DFT results

YNb2Co2 (space group I4/mmm) / r²SCAN / electric field gradient (EFG) V<sub>zz</sub> at yttrium nuclei 2.49 ×10²¹ V/m² / asymmetry parameter of the electric field gradient at Y 0.00 / electric field gradient (EFG) V<sub>zz</sub> at niobium nuclei 8.14 ×10²¹ V/m² / asymmetry parameter of the electric field gradient at Nb 0.00 / absolute value of the nuclear quadrupole coupling constant of niobium 63.0 MHz / highest ν<sub>NQR</sub>(Nb) 10.5 MHz
Ba2RhGa3 (space group P63/mmc) / r²SCAN / volume 24.5 Å³/atom
CuKTe (space group P-6m2) / r²SCAN+rVV10 / in-plane (ab) electron effective mass 0.15 m0 / effective mass of electrons along the crystallographic c axis 0.48 m0
NbBa<sub>2</sub>Li<sub>3</sub>N<sub>4</sub> (space group C2/c) / r²SCAN / hydrostatic pressure coefficient of the energy gap 26.9 meV/GPa / calculated slope of E<sub>g</sub> versus the natural logarithm of volume -1.78 eV / calculated logarithmic volume derivative of the minimum direct bandgap -2.58 eV / bulk modulus 66.2 GPa
RbGd2CuSe4 (space group Cmcm) / r²SCAN+rVV10 / Pugh's ratio B/G 1.82 / longitudinal sound velocity v<sub>L</sub> 3.78 km s⁻¹ / transverse acoustic velocity 2.13 km s⁻¹ / Debye-averaged speed of sound 2.37 km s⁻¹ / θ<sub>D</sub> 237 K / κ<sub>L</sub>,min 0.50 W m⁻¹ K⁻¹
InYTe<sub>3</sub> (space group Ama2) / r²SCAN+rVV10 / Bader partial charge averaged over Y sites 1.87 e / Bader partial charge averaged over In sites 0.81 e / Bader partial charge averaged over Te sites -0.90 e
InFe<sub>8</sub>Zr<sub>3</sub> (space group R3m) / r²SCAN / 5p orbital population per In atom (occupied states) 2.7 / centroid of the occupied In 5p PDOS (E<sub>F</sub> = 0) -3.25 eV
Rh<sub>5</sub>La<sub>2</sub>Ge<sub>4</sub> (space group Fmmm) / r²SCAN / Rh–Ge nearest-neighbor distance 2.43 Å / La–Ge nearest-neighbor distance 3.27 Å
Ru<sub>3</sub>Sc<sub>3</sub>AsP<sub>2</sub> (space group P-62m) / r²SCAN / absolute value of the nuclear quadrupole coupling constant of ruthenium 28.6 MHz / highest ν<sub>NQR</sub>(Ru) 8.56 MHz / electric field gradient (EFG) V<sub>zz</sub> at arsenic nuclei -3.71 ×10²¹ V/m² / asymmetry parameter of the electric field gradient at As 0.00 / absolute value of the nuclear quadrupole coupling constant of arsenic 27.9 MHz / highest ν<sub>NQR</sub>(As) 14.0 MHz
Ga<sub>2</sub>In<sub>6</sub>Ag (space group C2/m) / r²SCAN / density ρ 7.20 g cm⁻³
Cu5GaAl2 (space group I4/mmm) / r²SCAN / reflectance dip wavelength 480 nm / dip reflectance 58 %
InFe<sub>4</sub>Sb<sub>12</sub> (space group Im-3) / r²SCAN (remark: metallic, and in good metals electrons carry most of the heat) / Pugh's ratio B/G 1.40 / longitudinal sound velocity v<sub>L</sub> 4.34 km s⁻¹ / transverse acoustic velocity 2.63 km s⁻¹ / Debye-averaged speed of sound 2.90 km s⁻¹ / θ<sub>D</sub> 303 K / κ<sub>L</sub>,min 0.65 W m⁻¹ K⁻¹
LiPaSe3 (space group C2/c) / r²SCAN+rVV10 / Li–Se nearest-neighbor distance 2.69 Å / Pa–Se nearest-neighbor distance 2.72 Å
IrLaP (space group P2<sub>1</sub>3) / r²SCAN / stiffness matrix element C<sub>11</sub> 164 GPa / stiffness matrix element C<sub>12</sub> 121 GPa / stiffness matrix element C<sub>44</sub> 41.7 GPa
V<sub>3</sub>O<sub>7</sub>P (space group R3m) / r²SCAN+U / hydrostatic pressure coefficient of the energy gap -0.9 meV/GPa / calculated slope of E<sub>g</sub> versus the natural logarithm of volume 0.13 eV / calculated logarithmic volume derivative of the minimum direct bandgap 1.62 eV / volume dependence of the magnetic moment, ∂ln m/∂ln V 0.16 / bulk modulus 152 GPa
Cu<sub>2</sub>Ca<sub>3</sub>Ge<sub>2</sub> (space group Pbcm) / r²SCAN / volume 21.3 Å³/atom
calcium superoxide (space group P2/m) / r²SCAN+rVV10 / 2p orbital population per O atom (occupied states) 4.2 / centre of gravity of the occupied O 2p states with respect to the top of the valence band -4.55 eV
MgCu<sub>2</sub>SiSe<sub>2</sub>S<sub>2</sub> (space group C2) / r²SCAN / centre of gravity of the occupied S 3p states with respect to the top of the valence band -4.27 eV
ZrAg2 (space group I4/mmm) / r²SCAN / orbital-resolved DOS at E<sub>F</sub> for Zr 4d (eV⁻¹ per Zr atom) 0.63 / orbital-resolved DOS at E<sub>F</sub> for Ag 4d (eV⁻¹ per Ag atom) 0.030
ZnCuNi<sub>3</sub>La (space group P2/m) / r²SCAN / stiffness matrix element C<sub>46</sub> -17.3 GPa
NpRb<sub>2</sub>I<sub>6</sub> (space group R-3) / r²SCAN+rVV10 / 4p orbital population per Rb atom (occupied states) 6.0 / centre of gravity of the occupied Rb 4p states with respect to the top of the valence band -10.09 eV / 6d orbital population per Np atom (occupied states) 2.4 / 5f orbital population per Np atom (occupied states) 4.0 / centre of gravity of the occupied Np 5f states with respect to the top of the valence band -0.60 eV / 5p orbital population per I atom (occupied states) 5.3
NH<sub>4</sub>CdPO<sub>4</sub>·H<sub>2</sub>O (space group Pnma) / r²SCAN+rVV10 / average QTAIM atomic volume of N 16.8 Å3 / average QTAIM atomic volume of H 2.3 Å3 / average QTAIM atomic volume of Cd 14.2 Å3 / average QTAIM atomic volume of P 2.8 Å3 / average QTAIM atomic volume of O 15.8 Å3
Zn<sub>2</sub>Zr<sub>2</sub>C (space group R-3m) / r²SCAN / g(E<sub>F</sub>) 0.29 per eV per atom
LaAl12O19 (space group P63mc) / r²SCAN / average QTAIM atomic volume of La 18.7 Å3 / average QTAIM atomic volume of Al 3.3 Å3 / average QTAIM atomic volume of O 12.7 Å3